Formula, Case, Theory, Remark, "Change in adsorbate binding energy from the clean surface (positive = weakened, negative = strengthened) [eV]"
NiCp(NO) adsorbed on Ni-terminated δ-Ni2Si(100) (axes b < a < c) precovered with 15.3 Si per nm², supercell area of 1.05 nm², rev-vdW-DF2, "this method missed its lab check on clean surfaces; an adsorbate's ring lies on the surface, and has nearly left its metal; it binds differently on the clean surface", 0.37
AlCl3 adsorbed on Al/Ni-terminated NiAl(110) precovered with 8.5 CO per nm², 0.94 nm² cell, optB88-vdW//rev-vdW-DF2, the same calculation in rev-vdW-DF2 missed its lab check on clean surfaces; it binds differently on the clean surface, 0.91
CH3 adsorbed on Ru(10-15) precovered with 1.8 PhEt per nm², "1.69 nm² cell, PhEt: ethylbenzene", optB88-vdW//rev-vdW-DF2, the same calculation in rev-vdW-DF2 missed its lab check on clean surfaces; the clean surface's cell may differ in width, 0.23
CHOH on acac-precovered Mo(110) (2.3 acac/nm²), "1.75 nm² cell, acac: acetylacetonate", rev-vdW-DF2, this method missed its lab check on clean surfaces; an adsorbed state may be short-lived; the layer has a lower arrangement that the search missed; the clean surface's cell may differ in width, 0.10
CH2 on the methylcyclopentadienyl-modified Ir(111) slab (initial MeCp surface density 1.9 per nm²), supercell area of 1.61 nm², r2SCAN+rVV10//rev-vdW-DF2, the same calculation in rev-vdW-DF2 missed its lab check on clean surfaces; an adsorbed state may be short-lived; the clean surface's cell may differ in width, 0.12
atomic N adsorbed on Rh(111) precovered with 1.9 (MeCp) per nm², 1.57 nm² cell, r2SCAN+rVV10//rev-vdW-DF2, the same calculation in rev-vdW-DF2 missed its lab check on clean surfaces; the slab's lower magnetic state isn't used; the clean surface's cell may differ in width, 0.02
SiH2I2 on Si-terminated tetragonal MoSi2(112) with 1.8 C6H6 nm⁻² preadsorbed, supercell area of 1.65 nm², optB88-vdW//rev-vdW-DF2, the same calculation in rev-vdW-DF2 missed its lab check on clean surfaces; the clean surface's cell may differ in width, -0.14
SiH3CH3 adsorbed on Si-terminated C54-TiSi2(111) precovered with 10.3 CH3 per nm², 1.36 nm² cell, optB88-vdW//rev-vdW-DF2, the same calculation in rev-vdW-DF2 missed its lab check on clean surfaces; the surface itself rearranges; the layer rearranges into a lower form than its reference; the layer has a lower arrangement that the search missed; may include a further rebuilding of the surface; it binds differently on the clean surface, 0.07
Si3H8 at the Si-terminated (111) surface of CoSi2 precovered by 1.3 iPr-amd per nm², "1.49 nm² cell, iPr-amd: N,N'-diisopropylacetamidinate", RPBE//rev-vdW-DF2, the same calculation in rev-vdW-DF2 missed its lab check on clean surfaces; the clean surface's cell may differ in width, -0.06
WO2Cl2(ads) on Si-terminated t-WSi2(112) (O precoverage = 12.9 nm⁻²), supercell area of 1.24 nm², RPBE//rev-vdW-DF2, the same calculation in rev-vdW-DF2 missed its lab check on clean surfaces; the surface itself rearranges; an adsorbed state may be short-lived; it may split as it lands; may include a further rebuilding of the surface; it binds differently on the clean surface, 1.35
"CH3 on θ-CuAl2(001), Al-terminated, precovered with dmap at 3.3 nm⁻²", "1.83 nm² cell, dmap: 1-dimethylamino-2-propoxide", rev-vdW-DF2, this method missed its lab check on clean surfaces; the clean surface's cell may differ in width, 0.03
"AlH(CH3)2 adsorbed on the Cp-precovered, Al/Sc-terminated Al3Sc(111) surface (3.0 Cp/nm²)", supercell area of 2.03 nm², r2SCAN+rVV10//rev-vdW-DF2, the same calculation in rev-vdW-DF2 missed its lab check on clean surfaces; the surface itself rearranges; an adsorbed state may be short-lived; may include a further rebuilding of the surface; the clean surface's cell may differ in width, 0.43
SiH3SiH2 adsorbed on Ru/Si-terminated CsCl-type RuSi(110) precovered with 6.2 CO per nm², supercell area of 0.97 nm², RPBE//rev-vdW-DF2, the same calculation in rev-vdW-DF2 missed its lab check on clean surfaces; a bond is so stretched that an adsorbate may be little more than its pieces; an adsorbed state may be short-lived, 1.43
Ni(iPr-dad)2 adsorbed on Ni/Si-terminated NiSi(111) precovered with 2.6 Si per nm², "1.54 nm² cell, iPr-dad: 1,4-diisopropyl-1,4-diazabutadiene", r2SCAN+rVV10//rev-vdW-DF2, the same calculation in rev-vdW-DF2 missed its lab check on clean surfaces; it binds differently on the clean surface, 0.29
"SiH3N(CH3)2(ads) on TaSi2(10-12) (Si-term., 7.9 CH3O/nm² preadsorbed)", supercell area of 1.53 nm², rev-vdW-DF2, this method missed its lab check on clean surfaces; the surface itself rearranges; the layer rearranges into a lower form than its reference; an adsorbed state may be short-lived; it may split as it lands; the layer has a lower arrangement that the search missed; the search may have missed a lower arrangement of the layer; may include a further rebuilding of the surface; it binds differently on the clean surface, 1.31
"SiH3SiH2SiH2(ads) on Mo3Si(110) (Si-term., 3.0 CO/nm² preadsorbed)", supercell area of 1.35 nm², RPBE//rev-vdW-DF2, the same calculation in rev-vdW-DF2 missed its lab check on clean surfaces; an adsorbate has partly split, 0.17